DFT results

An ordered monolayer of the alkyne C14H26 (R-C≡CH → RCC* + ½ H2, R = dodecyl) on clean Ru(0001) (5.29 molecules per nm², 1 per cell) was studied in BEEF-vdW on rev-vdW-DF2 geometries (remark: this kind of calculation missed its lab check; such changes were mostly too negative), where its change in work function on coating equals -1.35 eV.
Within rev-vdW-DF2, an ordered monolayer of the aminosilane C16H37NSi (O-H* + R-SiMe2(NMe2) → O-SiMe2R* + HNMe2, R = dodecyl) on low-cristobalite SiO2(101) with single (non-geminal) silanols at an areal density of 4.9 nm⁻² (2.45 molecules per nm², 2 per cell) (remark: this kind of calculation missed its lab check; such changes were mostly too negative) is found to have a change in work function on coating (the step in the vacuum level, with no band bending) of -0.63 eV.
An ordered monolayer of the phosphonic acid C4H11O3P (R-PO(OH)2 → RPO3H* + H*, R = butyl, H* on a surface anion) on bare Cu2O(111) (4.84 molecules per nm², 3 per cell) was studied in r²SCAN+rVV10 on rev-vdW-DF2 geometries (remark: this kind of calculation missed its lab check; such changes were mostly too negative; a non-stoichiometric surface may be more stable; not every molecule is bonded to the surface; protons moved, so the layer isn't quite the equation's product; includes a rearrangement of the surface), where its change in work function on coating (the step in the vacuum level, with no band bending) equals -1.31 eV.
Within BEEF-vdW on rev-vdW-DF2 geometries, an ordered monolayer of the thiol C12H23F3S (R-SH → RS* + H*, R = 12,12,12-trifluorododecyl, H* on a surface anion) on bare monoclinic HfO2(001) (2.53 molecules per nm², 2 per cell) (remark: this kind of calculation missed its lab check; such changes were mostly too negative; includes a rearrangement of the surface) is found to have a change in work function on coating (the step in the vacuum level, with no band bending) of -0.21 eV.
An ordered monolayer of the thiol C12H23F3S (R-SH → RS* + ½ H2, R = 12,12,12-trifluorododecyl) on bare Cu(111) (3.04 molecules per nm², 1 per cell) was studied in optB88-vdW on rev-vdW-DF2 geometries (remark: this kind of calculation missed its lab check; without the metal adatoms that real thiolates bind; such changes were mostly too negative; noisy by about 0.05 eV), where its change in work function on coating equals -0.20 eV.
An ordered monolayer of the sulfonic acid C8H18O3S (R-SO3H → RSO3* + H*, R = octyl, H* on a surface anion) on pristine m-ZrO2(-111) (4.51 molecules per nm², 2 per cell) was studied in r²SCAN+rVV10 on rev-vdW-DF2 geometries (remark: this kind of calculation missed its lab check; such changes were mostly too negative), where its change in work function on coating (the step in the vacuum level, with no band bending) equals -0.39 eV.
An ordered monolayer of the thiol C11H22S (R-SH → RS* + H*, R = undec-10-enyl, H* on a surface anion) on bare α-Al2O3(0001) (3.41 molecules per nm², 2 per cell) was studied in r²SCAN+rVV10 on rev-vdW-DF2 geometries (remark: this kind of calculation missed its lab check; such changes were mostly too negative), where its change in work function on coating (the step in the vacuum level, with no band bending) equals 1.44 eV.
Within optB88-vdW on rev-vdW-DF2 geometries, an ordered monolayer of the thiol C2H6S (R-SH → RS* + H*, R = ethyl, H* on a surface anion) on pristine m-WO3(001) (1.84 molecules per nm², 1 per cell) (remark: this kind of calculation missed its lab check; such changes were mostly too negative; protons moved, so the layer isn't quite the equation's product) is found to have a change in work function on coating (the step in the vacuum level, with no band bending) of -1.32 eV.
Within r²SCAN+rVV10 on rev-vdW-DF2 geometries, an ordered monolayer of the phosphonic acid C4H11O3P (R-PO(OH)2 → RPO3H* + ½ H2, R = butyl) on clean W(110) (3.54 molecules per nm², 1 per cell) (remark: this kind of calculation missed its lab check; such changes were mostly too negative) is found to have a change in work function on coating of -2.38 eV.
Within BEEF-vdW on rev-vdW-DF2 geometries, an ordered monolayer of the thiol C2H6S (R-SH → RS* + ½ H2, R = ethyl) on clean Au(111) (3.92 molecules per nm², 2 per cell) (remark: this kind of calculation missed its lab check; without the metal adatoms that real thiolates bind; such changes were mostly too negative; without the herringbone reconstruction) is found to have a change in work function on coating of -1.17 eV.
An ordered monolayer of the alkyne C6H10 (Si-H* + R-C≡CH → Si-CH=CHR*, R = butyl) on Si(111), with one H on each top Si atom (3.91 molecules per nm², 2 per cell) was studied in rev-vdW-DF2 (remark: this kind of calculation missed its lab check; such changes were mostly too negative), where its change in work function on coating (the step in the vacuum level, with no band bending) equals -1.02 eV.
Within BEEF-vdW on rev-vdW-DF2 geometries, an ordered monolayer of the thiol C2H6S (R-SH → RS* + ½ H2, R = ethyl) on adsorbate-free TiN(100) (3.2 molecules per nm², 2 per cell) (remark: this kind of calculation missed its lab check; such changes were mostly too negative) is found to have a change in work function on coating of 0.89 eV.
An ordered monolayer of the carboxylic acid C11H5F17O2 (R-COOH → RCOO* + H*, R = 1H,1H,2H,2H-perfluorodecyl, H* on a surface anion) on pristine anatase TiO2(101) (2.07 molecules per nm², 2 per cell) was studied in optB88-vdW on rev-vdW-DF2 geometries (remark: this kind of calculation missed its lab check; such changes were mostly too negative), where its change in work function on coating (the step in the vacuum level, with no band bending) equals -0.46 eV.
Within r²SCAN+rVV10 on rev-vdW-DF2 geometries, an ordered monolayer of the amine C6H7N (R-NH2 → RNH2*, R = phenyl) on clean Co(0001) (3.81 molecules per nm², 2 per cell) (remark: this kind of calculation missed its lab check; such changes were mostly too negative) is found to have a change in work function on coating of -2.18 eV.
Within BEEF-vdW on rev-vdW-DF2 geometries, an ordered monolayer of the carboxylic acid C7H6O2 (R-COOH → RCOO* + ½ H2, R = phenyl) on bare Mo(110) (4.77 molecules per nm², 2 per cell) (remark: this kind of calculation missed its lab check; such changes were mostly too negative; a carboxylate has bent over, and binds through its carbon too) is found to have a change in work function on coating of -1.24 eV.
Within rev-vdW-DF2, an ordered monolayer of the silanetriol C12H28O3Si (O-H* + R-Si(OH)3 → O-Si(OH)2R* + H2O, R = dodecyl) on 4H-SiC(0001), with one OH on each top Si atom (4.88 molecules per nm², 2 per cell) (remark: this kind of calculation missed its lab check; on the hexagonally stacked one of this polytype's two terraces; such changes were mostly too negative; the silanes aren't cross-linked) is found to have a change in work function on coating (the step in the vacuum level, with no band bending) of -0.05 eV.
An ordered monolayer of the phosphonic acid C6H7O3P (R-PO(OH)2 → RPO3H* + ½ H2, R = phenyl) on clean Ta(110) (5.21 molecules per nm², 2 per cell) was studied in optB88-vdW on rev-vdW-DF2 geometries (remark: this kind of calculation missed its lab check; such changes were mostly too negative; noisy by about 0.05 eV; a proton has passed between the heads, so the equation gives their average form), where its change in work function on coating equals -2.85 eV.
An ordered monolayer of the thiol C12H10S (R-SH → RS* + ½ H2, R = biphenyl-4-yl) on clean Pt(111) (4.28 molecules per nm², 2 per cell) was studied in optB88-vdW on rev-vdW-DF2 geometries (remark: this kind of calculation missed its lab check; such changes were mostly too negative; noisy by about 0.05 eV), where its change in work function on coating equals -2.22 eV.